Computed values

Calculations on the reaction SiH3* → SiH2* + H* (decomposition of an adsorbed fragment; the group's H moves to a surface Ge atom that is three or more bonds from its site, and its Si atom bonds to a surface Ge atom that is two bonds from its site) at the two atoms of one dimer (Ge-SiH3 and Ge-H) on otherwise clean Ge(001)-2×1, strained by +1.5% in its plane (2.64 nm² cell) with RPBE//r2SCAN+rVV10 (remark: r2SCAN+rVV10 missed its lab check on barriers; a lower path may exist; other bonds change too; the products lie above the transition state; the saddle covers only part of the step) yield an activation energy E_a of 1.44 eV.
With r2SCAN+rVV10//rev-vdW-DF2, we obtain for C₆H₆* → CHCHCHCHCHCH* on the (100) facet of Ir (remark: the same calculation in rev-vdW-DF2 missed its lab check) an E_TS − E_IS, with the adsorbed reactant as initial state of 1.52 eV and an apparent activation energy relative to the gas-phase reactant of -2.06 eV.